DFT results

Formula; System; Theory; Ionization potential [eV]
tetragonal LaOBiS2; ultrathin sheet, 2-layer; PBE+D3(BJ); 5.17